Simulation summary

| Crystal | Space group | System | Functional | Remark | Result |
|---|---|---|---|---|---|
| SiH<sub>2</sub>CH<sub>3</sub> on CoSi(100) with mixed Co/Si termination and an iPr-amd precoverage of 1.3 per nm² | - | 1.56 nm² cell, iPr-amd: N,N'-diisopropylacetamidinate | rev-vdW-DF2 | - | shortest bond from adsorbate Si to surface Co 2.28 Å; shortest bond from adsorbate Si to surface Si 2.76 Å; shortest bond from adsorbate H to surface Co 1.57 Å; C-H bond length within the adsorbate 1.10 Å; C-Si bond length within the adsorbate 1.91 Å; longest Si-H bond length within the adsorbate 1.76 Å |
| zinc blende ZnO co-doped with 25% Li and 25% Ga on the cation sites | - | σ = 0, single SQS configuration, Zn<sub>24</sub>Li<sub>12</sub>Ga<sub>12</sub>O<sub>48</sub> | DFT-PBEsol | not checked against measurements | energy relative to the wurtzite phase 12.7 meV per formula unit |
| monoclinic ZrO2 | P21/c | In on Zr's site, charge 0, spin 1/2, about C1 symmetry, nucleus: Zr with 7 O at 2.06 to 2.28 Å, 2.13 Å from the atom with the most spin | PBEsol on HSE06 geometries | a lower, rearranged state exists | quadrupole coupling eQVzz/h of ⁹¹Zr -20.8 MHz; net spin on the atom (in its Voronoi cell) -0.007 electrons |
| [Cd(C<sub>2</sub>H<sub>7</sub>NO)<sub>2</sub>(H<sub>2</sub>O)<sub>2</sub>]²⁺ in aqueous solution | - | distorted octahedral, singlet, ligand bound by 2 alcohol OH and 2 amine N, protonated at coordinated alcohol O ×2; ligand, in any protonation state: ethanolamine | B3LYP-D4/C-PCM with no outer waters | - | bond length from Cd to the ligand's amine N 2.273 Å; bond length from Cd to the ligand's alcohol OH 2.472 Å; bond length from Cd to water 2.390 Å |
| gaseous Ga(CF3)3 | - | name: tris(trifluoromethyl)gallium | G0W0@ωB97X-D3(BJ)//ωB97X-D3(BJ) | not checked against measurements | binding energy of occupied level 2 (counted from the highest, with levels of like energy grouped) 15.0 eV; binding energy of occupied level 3 (counted from the highest, with levels of like energy grouped) 15.6 eV; binding energy of occupied level 4 (counted from the highest, with levels of like energy grouped) 16.2 eV; binding energy of occupied level 5 (counted from the highest, with levels of like energy grouped) 17.2 eV; binding energy of occupied level 6 (counted from the highest, with levels of like energy grouped) 19.6 eV; binding energy of occupied level 7 (counted from the highest, with levels of like energy grouped) 20.4 eV |
| a shorted capacitor of wurtzite Al0.67Sc0.33N (0001) between Ti-ended TiN(111) electrodes | - | 8 cation planes thick, ordered alloy with zigzag chains of the rarer cation, rock-salt TiN strained to fit the film, abrupt single-domain model, with Hf in place of all the outermost cations at its top interface, polarized toward the top interface | LDA on r2SCAN+rVV10 geometries | not checked against measurements; the electrode is strained by up to 5.6% | shift of the top interface's electron barrier from the stoichiometric interface's -0.80 eV |
| ZrCl<sub>4</sub>* + AlH<sub>2</sub>* → AlH<sub>2</sub>Cl* + ZrCl<sub>3</sub>* on the Al-terminated D023 ZrAl<sub>3</sub>(110) surface | - | - | harmonic transition-state theory on RPBE//rev-vdW-DF2 | - | log10 of the forward rate constant in s⁻¹ (200 °C, per site at unit coverages) 7.6; log10 of the forward rate constant in s⁻¹ (300 °C, per site at unit coverages) 8.5; log10 of the forward rate constant in s⁻¹ (400 °C, per site at unit coverages) 9.1; log10 of the backward rate constant in s⁻¹ (300 °C, per site at unit coverages) 9.5 |
| indium zinc oxide (amorphous, 5 In per 1 Zn) | - | In atom (bonded to 5 O; 3.08 Å from the defect) at an O vacancy holding one H (charge -1; as H on metal; the missing O was bonded to 3 In; nearest metals In at 1.8 Å, In at 2.1 Å, In at 2.4 Å, In at 3.4 Å and In at 3.6 Å) | LAK on r2SCAN geometries | such values missed their lab check, which had only other elements; a learned potential made the glass; it may ionize in a larger cell; metals trap two of the electrons, and in HSE06 such forms are almost never as stable as charge +1 | quadrupole coupling C_Q of ¹¹⁵In -155 MHz |
| interstitial H atom near the interface of a HfO<sub>2</sub> layer on Ge(001) | - | 3.8 Å into the amorphous HfO2 from interface 1, the upper (001) face of Ge against HfO2, bonded to 1 O at charge +1, bonded to 3 Hf at charge -1, Fermi level at the VBM of Ge, against H2 molecules | DFT-HSE06 | one site in one model; includes a wider rearrangement of the stack; its depth differs with its charge; not checked against measurements | formation energy (charge +1) -1.12 eV |
| ScF<sub>3</sub>(100) (5-fold-coordinated site) | - | reaction Sc(THF)* + 3 F* → Sc vacancy + ScF3(THF)(g) at a top Sc atom (originally bonded to 5 F), 1.62 nm² surface cell | r2SCAN+rVV10 | not checked against measurements; includes a rearrangement of the surface; the vacancy's form may be peculiar to r2SCAN+rVV10 | desorption energy of the etch product 5.73 eV |
| low-cristobalite SiO<sub>2</sub>(101) carrying 4.9 single (Q³) SiOH groups per 100 Å² | - | reaction O-BH2* + H2O → O-BH(OH)* + H2 (co-reactant's ligand exchange; following O-H* + BH3 → O-BH2* + H2; the grafted B is bonded to one O of the surface), 1.63 nm² supercell | transition-state theory on HSE06-D3(BJ)//r2SCAN+rVV10 with a ωB97M-V cluster correction | r2SCAN+rVV10 missed its lab check on barriers | log10 of the rate of crossing the barrier in s⁻¹ (from the gas at 1 Torr, per free site, 100 °C) -1.2; log10 of the rate of crossing the barrier in s⁻¹ (from the gas at 1 Torr, per free site, 200 °C) -1.0; log10 of the rate of crossing the barrier in s⁻¹ (from the gas at 1 Torr, per free site, 300 °C) -0.8; log10 of the rate of crossing the barrier in s⁻¹ (from the gas at 1 Torr, per free site, 400 °C) -0.7; log10 of the rate constant of crossing the barrier in s⁻¹ (from the adsorbed state, 100 °C) 0.4; log10 of the rate constant of crossing the barrier in s⁻¹ (from the adsorbed state, 200 °C) 2.8 |
| reaction MoH2Cp2* → MoH2(cyclo[CCHCHCHCH])(Cp)* + H* on Si-terminated tetragonal MoSi2(112) precovered with 19.4 Mo per nm² | - | surface cell area 1.65 nm² | harmonic transition-state theory on optB88-vdW//rev-vdW-DF2 | the same calculation in rev-vdW-DF2 missed its lab check on clean surfaces' barriers; may be too fast, as any rise to the separated fragments isn't counted | log10 of the reaction probability per collision from the gas (300 °C) 0.0 |
| 4H-SiC | P63mc | Al on Si's site next to B on C's site, 4H polytype, charge -1, spin 1/2, on the hexagonal site of Si and the quasi-cubic site of C, about Cs symmetry, nucleus: Si with 3 C at 1.89 to 1.90 Å and 1 B at 1.91 Å, 1.91 Å from the atom with the most spin | DFT-HSE06 | the isotropic part lacks core polarization | principal ²⁹Si hyperfine value (smallest in size) 19.7 MHz; principal ²⁹Si hyperfine value (middle in size) 21.9 MHz; principal ²⁹Si hyperfine value (largest in size) 24.2 MHz |
| paired Si_Hf and V_O at the 180° DW on (100) in o-HfO<sub>2</sub> (Pca2_1) | - | tetragonal sense reversed at the wall, polar layers in step, q = 0, defect at (0, 0, 0) and (0.25, -0.25, 0.25) of the non-polar parent cell, 3-fold O, 51 Å²/defect of wall, moving wall with O passing the cation plane | HSE06 on r2SCAN+rVV10 geometries | not checked against measurements; the defect partly reverses its neighbours; a well on the path isn't counted | highest overall climb for the wall to pass the defect (easier direction) 0.963 eV; highest overall climb for the wall to pass the defect (harder direction) 1.510 eV |
| zirconium diboride (ZrB<sub>2</sub>) | P6/mmm | Ca diffusing by the vacancy mechanism, Zr-site substitutional–vacancy pair, vacancy also on the Zr site | PBEsol on r2SCAN geometries | not checked against measurements; may not be converged with the cell's size | solute-vacancy binding energy (positive if they attract) -0.35 eV |
| Ti substituting for Al at the coincidence interface of Al3Sc(111) with Ti(0001) | - | solute coverage 1 atom per 0.87 nm², 1:4 coincidence cell, 0° rotation, Ti strained -1.6% and -1.6% | DFT-PBEsol | not checked against measurements; an idealized interface, with no sites tried inside the Ti | segregation energy from a substitutional site in bulk Al3Sc (negative if bound) (most stable site) -0.04 eV |
| cobalt (Co) | Fm-3m | kink in a densely packed, square-faceted step of type A on the (111) facet, vicinal model: unreconstructed (9 7 13), interkink distance = 6.1 Å, terrace width = 8.2 Å, Co site average for coordination 9 within 2.94 Å | DFT-PBEsol | - | outward displacement from the bulk site (normal to the vicinal surface) -0.05 Å; mean change in its bond lengths from the bulk -1.0 %; centre of its occupied d states (relative to the Fermi level) -2.09 eV; atomic magnetic moment 1.71 μB |
| indium gallium oxide (amorphous, 3 In per 1 Ga) | - | O atom (bonded to 3 In; to 4 In without the defect; 3.31 Å from the defect) at interstitial H (charge -1; as a hydroxyl; nearest metals In at 2.6 Å, In at 2.6 Å, In at 2.9 Å, In at 3.2 Å and In at 3.5 Å) | HSE06 on r2SCAN geometries | such values missed their lab check; a learned potential made the glass; metals trap two of the electrons, and in HSE06 such forms are almost never as stable as charge +1 | quadrupole coupling C_Q of ¹⁷O -5.24 MHz |
| SiO2 on Si0.5Ge0.5(001) strained to Si | - | Si dangling bond (backed by two Si and one Ge, a centre of the Pb family) with added F near the interface, 0.9 Å into the Si0.5Ge0.5 from interface 1 | HISS | one site in one model; the site was built around H, so may be tight; a lower structure may be missing; not checked against measurements | passivation reaction energy (negative if exothermic) exchanging atoms with F2 molecules (Fermi level at mid-gap of Si0.5Ge0.5) -5.08 eV; passivation reaction energy (negative if exothermic) from HF, releasing 1/2 H2 (Fermi level at mid-gap of Si0.5Ge0.5) -2.04 eV |
| W substituting for Si at the coincidence interface of C54 TiSi2(001) with two sheets of graphene | - | substituting for Si 1.8 Å from the interface plane, one solute atom per 0.59 nm², matched at 1:4 surface cells, rotated by 0.1°, graphene strained by -2.8% and -3.4%, with a the shortest axis and c the longest | r2SCAN+rVV10 | not checked against measurements; an idealized interface, with no sites tried inside the graphene | segregation energy from a substitutional site in bulk TiSi2 (negative if bound) -0.64 eV |
| Si-terminated C49-TiSi<sub>2</sub>(021) surface with one Si atom of its top plane replaced by Zn | - | a < c < b setting | rev-vdW-DF2 | this method missed its lab check on pure metals; the real surface would probably be partly covered by its own adatoms; metastable, as the impurity lies lower away from the site | substitution energy (Zn taken from solid Zn, Si returned to solid Si) 0.34 eV; segregation energy (from the like site 5.4 Å deep, negative if this site is favored) -0.25 eV |
| fourth TS on the aqueous pathway for H<sub>3</sub>PO<sub>4</sub>-induced Si–O bond cleavage in the SiF<sub>3</sub>–OSi(OH)<sub>3</sub> cluster representing SiO<sub>2</sub> | - | 4 further explicit waters, etchant at 1 mol/L, associative path; at this point: H transfer | ωB97M-V/SMD//B3LYP-D4 | - | Si-O Wiberg bond order (bond to the leaving group) 0.34; intrinsic atomic orbital charge on the central Si 1.96 e; intrinsic atomic orbital charge on the leaving O -0.84 e |
| ferroelectric orthorhombic (Pca2_1) ZrO<sub>2</sub> with 1.56% uncompensated oxygen vacancies (per O site) | - | (111) film, in-plane strain +2% (biaxial), Zr<sub>32</sub>O<sub>63</sub> cell, uniform P → −P with polar and spacer layers swapped | DFT-PBEsol | not checked against measurements | switching barrier 30.4 meV per formula unit; energy of the reversed state relative to the start, with the dopants left in place 7.7 meV per formula unit; spontaneous polarization (half the charge switched along c) 49.4 μC/cm² |
| indium gallium oxide (amorphous, 2 In per 1 Ga) | - | Ga atom (neighbours O at 1.80, 1.88 and 1.90 Å; H at 1.73 Å; nearest metal In at 3.21 Å; 1.73 Å from the defect) at an O vacancy holding one H (charge +1; as H on metal; the missing O was bonded to 2 In and 1 Ga; nearest metals Ga at 1.9 Å, In at 2.1 Å, In at 2.2 Å, In at 3.4 Å and In at 3.6 Å) | DFT-r2SCAN | not checked against measurements; a learned potential made the glass; without the cell's charged background, about 0.2 eV higher per unit of positive charge; with the core hole its sign may differ | initial-state Ga 1s binding-energy shift (relative to its element's mean in the defect-free film) 0.69 eV; initial-state Ga 1s binding-energy shift (relative to the same atom without the defect) 0.67 eV |
| magnesium oxide (MgO) | - | Ti<sub>Mg</sub>–Al<sub>Mg</sub> pair, charge +1, spin 1, about C2v symmetry, nucleus: O with 5 Mg at 2.05 to 2.11 Å and 1 Ti at 2.17 Å, 2.17 Å from the atom with the most spin, mean of 2 alike | PBEsol on HSE06 geometries | - | isotropic ¹⁷O hyperfine coupling a -0.07 MHz; axial ¹⁷O hyperfine coupling b (A∥ = a + 2b) -1.65 MHz; quadrupole coupling eQVzz/h of ¹⁷O 0.39 MHz; net spin on the atom (in its Voronoi cell) 0.051 electrons |
| clean Ta(110) surface | - | surface Ta atom (bonded to 10 Ta, and to 2 C of the adsorbate; level with the adsorbate-free surface's top heavy atom) beside reacted C2H4 (split into C2H2 (on Ta) and 2 × H (on Ta)), θ = 0.81 nm⁻² | PBEsol ΔSCF on r2SCAN+rVV10 geometries | other products may be lower | core-level Ta 4f7/2 binding energy (from the Fermi level, calibrated to one measured line) 22.04 eV; core-level Ta 4f7/2 binding-energy shift (relative to the substrate's own line) 0.47 eV |
| gas-phase protolysis Hf(N(CH3)2)3Cp + HI → Hf(N(CH3)2)2CpI + HN(CH3)2 | - | - | ωB97M-V//ωB97X-D3(BJ) | this method missed its lab check on transition metals' reaction enthalpies | reaction enthalpy at 298 K -107.7 kJ/mol; Gibbs energy of reaction at 100 °C and 1 bar -113.9 kJ/mol; Gibbs energy of reaction at 200 °C and 1 bar -115.7 kJ/mol; Gibbs energy of reaction at 300 °C and 1 bar -117.3 kJ/mol; Gibbs energy of reaction at 400 °C and 1 bar -118.8 kJ/mol |
| (111) surface of β-PbF<sub>2</sub> | - | reaction Pb(NH3)2* + 2 F* → Pb vacancy + PbF2(NH3)2(g) at a top Pb atom (originally bonded to 7 F), 1.35 nm² surface cell | rev-vdW-DF2//r2SCAN+rVV10 | not checked against measurements; a state may be metastable; the vacancy's form may be peculiar to r2SCAN+rVV10 | desorption energy of the etch product 2.66 eV |
| oxygen vacancy in amorphous mixed In–Mg oxide, metal ratio In:Mg = 5:1 | - | electron chemical potential at the CBM, ½O<sub>2</sub> as the reservoir | DFT-r2SCAN | a learned potential made the glass; not checked against measurements; some of its traps are shallow in r2SCAN, and may ionise in a larger cell | standard deviation over sites of the formation energy (charge 0) 0.42 eV |
| Be-doped rocksalt AlN with 18.8% cation substitution and charge-compensating vacancies on 6.25% of the nitrogen sites | - | σ = 0, single SQS configuration, Al<sub>39</sub>Be<sub>9</sub>N<sub>45</sub> | DFT-PBEsol | not checked against measurements | lattice constant a 4.028 Å |
| Ru | P63/mmc | cleavage through a sheet of Co on Ru sites in the (0001) plane, 15.79 Co per nm² or 1 per primitive cell of the plane, neutral cell, cut between atomic planes 2.13 Å apart | RPBE on rescaled r2SCAN geometries | the same calculation in r2SCAN missed its lab check | change in the relaxed work of separation per Co atom (its segregation energy from the crystal to the new surface, negative if it embrittles) -0.24 eV; relative change in the relaxed work of separation (from the pure crystal's) -12.7 % |
| diniobium nitride (Nb<sub>2</sub>N) | P-31m | Sn diffusing by the vacancy mechanism, Nb-site substitutional–vacancy pair, vacancy also on the Nb site | DFT-r2SCAN | not checked against measurements; the host rearranges differently round the pair and the lone vacancy | solute-vacancy binding energy (positive if they attract) 0.65 eV |